DFT results

[DFT (r2SCAN)] MoCaN2 (No. 59): K_0 = 156 GPa
[rigid-ion Morse (force field)] MnMg3O4 (No. 65): K_0 = 157 GPa
[DFT (PBEsol)] Pb2KRbAs2 (No. 156): K_0 = 23 GPa
[BEEF-vdW] SrAu4Sn (F-43m): K_0 = 68 GPa
[PET-OMat-S (machine-learned potential)] Cu11Co (No. 12): K_0 = 147 GPa
[MACE-MPA-0 (machine-learned potential)] CaSbAsO6 (No. 149): K_0 = 109 GPa
[PET-OMat-S (machine-learned potential)] ZnFeMn2C (No. 123): K_0 = 149 GPa
[DFT (PBEsol)] Mg3Cd4Se7 (R3m): K_0 = 50 GPa
[PET-MAD-S 1.6 (machine-learned potential)] Cu3TaTi2 (No. 65): K_0 = 140 GPa
[SevenNet-0 (machine-learned potential)] NbSTe (No. 216), same cell size and shape as PtSTe: K_0 = 40 GPa
[PET-OMat-S (machine-learned potential)] VPdGa (P63/mmc) (remark: not the ground state): K_0 = 137 GPa
[SevenNet-0 (machine-learned potential)] NiPt6Ru (No. 123), same cell size and shape as RuIr6Ni: K_0 = 337 GPa